According to r2SCAN, corrected for spin-orbit coupling, gamma-silver iodide has an enthalpy of formation of -0.29 eV per atom. In experiments on AgI (F-43m), the formation enthalpy is -14.91 kcal/mol (zinc blende (γ)).
According to HSE, Mg$_{3}$Al$_{2}$Si$_{3}$O$_{12}$ [Ia$\bar{3}$d] (remark: without LO-TO splitting) has a highest Γ-point phonon frequency of 1075 1/cm.